Simulation summary

Task: estimate the DFT (PBEsol) result for BaIrAlO₆ (P312).
Answer: V/N 14 A^3/atom

Q: What does HSE06 hybrid DFT give for Ba₂CdUO₆ (Fm-3m)?
A: The calculated Eg (direct) is 3.678 eV.

Q: What does HSE06+BSE give for CH₄N₂S (P2₁/c)?
A: The Eb^exc of the direct-exciton ground state is 2.431 eV, the E_opt (first bright exciton) is 4.663 eV and the RI at 589 nm (incl. excitons) is 1.796.
Experimentally, it has a refractive index of 1.692 (at 589 nm, greatest principal value, 298 K).

Task: estimate the PET-OMat-S (machine-learned potential) result for TaVW₂C₃ (R3m).
Answer: minimum optical phonon frequency ω_min at the Γ point (imaginary modes negative) 53.61 cm^-1